Calculated properties

Compound  Space group  System  Theory  Remark  Result  measured
Gd2Bi4O9  Ibam  -  r2SCAN  -  largest atomic moment 6.87 μB; magnetisation 0.00 T; lead of parallel spins over the best other order -2 meV per magnetic atom  -
GdSnI8O23F  P1  -  r2SCAN+rVV10  -  density 5.07 g/cm³; energy above competing phases 54 meV/atom; cohesive energy 3.28 eV/atom  -
Li4Ca3Si2N6  C2/c  -  r2SCAN+rVV10  -  shear modulus 86 GPa; Young's modulus 202 GPa  -
Sr2Bi2O7  Imma  -  PBEsol  -  volume 15 Å³/atom  -
Y2BeAl2O7  P-421m  -  r2SCAN  -  density 4.24 g/cm³; energy above competing phases 92 meV/atom; cohesive energy 6.70 eV/atom  -
Lu6Y6Ni2CuGa3Ge6  Pm  (101) surface  RPBE  -  adsorption energy of whole N2 in RPBE -1.63 eV  -
Ba7Ir2O13  C2  -  HSE06  -  theoretical least direct gap 1.96 eV  -
Mg7AlSbTe7  Pmm2  face: (1 4 2)  a search for surface states (r2SCAN+rVV10)  -  theoretical part of the gap that surface states fill 0.65 eV; theoretical reach of filled surface states into the gap 0.40 eV; theoretical reach of empty surface states into the gap 0.25 eV  -
Ca3Al2F12  Ia-3d  -  r2SCAN+rVV10  -  density 3.17 g/cm³; energy above competing phases 61 meV/atom; cohesive energy 5.51 eV/atom  -
V4S5  C2/m  -  r2SCAN  -  bulk modulus 73 GPa  -
CsPt4Si4  I4/m  -  r2SCAN  -  density 9.86 g/cm³; energy above competing phases 82 meV/atom; cohesive energy 5.26 eV/atom; states at Fermi level 0.23 per eV per atom  -
CuAlTe2  Pmc21  -  r2SCAN+rVV10  -  density 5.31 g/cm³; energy above competing phases 11 meV/atom; cohesive energy 3.61 eV/atom  CuAlTe2 (chalcopyrite, I-42d): density = 5.5 g/cm³
baddeleyite (ZrO2)  -  He interstitial (He_i)  r2SCAN  in a cell of 24 atoms  binding energy of one added He atom -1.22 eV; volume that one added He atom takes up 2.5 Å³  -
Ag2HgSiTeSe3(221) slab  Cm  -  HSE06, as a correction to r2SCAN+rVV10  about 0.4 eV more on a face of like energy; a learned potential puts a cut that couldn't be used 0.08 J/m² lower  ionisation energy by HSE06 at the most stable face 5.74 eV; electron affinity by HSE06 4.93 eV  -
NaCaScGeO5  Cmme  -  r2SCAN  -  volume 13 Å³/atom  -
Na2S2O7  C2  -  HSEsol  -  formation energy -1.7 eV/atom  Na2S2O7 (P-1): formation enthalpy = -1925.1 kJ/mol, or -1.8138 eV/atom (298 K)
PdAuBi3  Pm  -  r2SCAN+rVV10  -  volume 25 Å³/atom  -
Bi7Ni4AsO24  Cmme  -  r2SCAN+U  -  volume 12 Å³/atom  -
Na2CaSiO4  P213  -  r2SCAN  -  formation energy -2.6 eV/atom  -
Ag16Cd8Ge7SeS32  P1  NSP calculation  r2SCANh  -  theoretical band gap 1.6 eV  -
Ba2ZrSe2S2  I4/mmm  -  r2SCAN  -  theoretical band gap 0.8 eV  -
Na3GeTe3  P21/c  -  r2SCAN+rVV10  -  bulk modulus 20 GPa  -
Rb4Ge12Si11  Pm-3n  face: (1 0 0)  a learned potential, on slabs that it relaxed and DFT didn't  -  mean surface energy of the equilibrium shape, from slabs that a learned potential relaxed and DFT didn't 0.62 J/m²; share of the equilibrium shape on its main form of face, from slabs that a learned potential relaxed and DFT didn't 53 %; flatness of the equilibrium shape, from slabs that a learned potential relaxed and DFT didn't 1; elongation of the equilibrium shape, from slabs that a learned potential relaxed and DFT didn't 1; sphericity of the equilibrium shape, from slabs that a learned potential relaxed and DFT didn't 0.98; share of the equilibrium shape on {100}, from slabs that a learned potential relaxed and DFT didn't 1 %  -
ZnGeI4  Cmcm  -  r2SCAN  -  magnetic moment 0.0 μB/atom  -
Li2NiGe  F-43m  -  r2SCAN+rVV10  -  formation energy -0.3 eV/atom  -
AgZnSiO2(BO3)  I-4  -  r2SCAN  -  volume 15 Å³/atom  -
NiMnAl2O6(11-1) slab  P-1  -  r2SCAN+U  -  surface energy 1.6 J/m2  -
Ca2TiO4(211) slab  I4/mmm  -  r2SCAN+rVV10  -  surface energy 1.3 J/m2  -
InTaW8Se6S12  P63/mmc  -  r2SCAN+rVV10  -  volume 22 Å³/atom  -
W2NiRu  I4/mmm  (111) surface, no spin  r2SCAN  -  surface energy 3.2 J/m2  -
TiMo2  P-3m1  -  r2SCAN  -  bulk modulus 203 GPa  -
CuFeGe2O6  C2/c  -  r2SCAN+U  -  density 5.24 g/cm³; energy above competing phases 71 meV/atom  -